Mg2Ir5B2As [P4/mbm], temperature: 1600 by PET-MAD, by classical dynamics at 300 K → coefficient of linear thermal expansion (CLTE) at room temperature from MD simulations using a universal machine-learning potential 12.5 ppm/°C
Ba2CaH6 [P-62m], temperature: 800 by PET-MAD, by classical dynamics at 300 K → coefficient of linear thermal expansion (CLTE) at room temperature from MD simulations using a universal machine-learning potential 33.2 ppm/°C
LaThN2 [I4_1/amd], temperature: 2400 by PET-MAD, by classical dynamics at 300 K → coefficient of linear thermal expansion (CLTE) at room temperature from MD simulations using a universal machine-learning potential 10.2 ppm/°C